Within r²SCAN+rVV10 with HSE06 band edges, the I-42m silver zinc tin sulfide (103)/I-42d copper indium diselenide (101) interface is found to have a VBO (film − the substrate) of -0.178 eV and a CBO (film − the substrate) of 0.405 eV.